Simulation summary

When a film, in (0001) orientation, of GaP (about 13 Å thick, with In for the outermost Ga) is calculated with PBE, the mean distance to the nearest neighbour is 2.347 Å, the height between the outermost atoms is 11.32 Å and the distance from a replaced site to the nearest atom of the rest of the film is 2.603 Å.

We ran PBE on the (11-20) facet of B2NP (space group P3m1) (5.8 Å film) and found that its mean distance to the nearest neighbour is 1.570 Å, its distance between the film's outermost nuclei is 5.449 Å and its shortest distance between two atoms is 1.447 Å.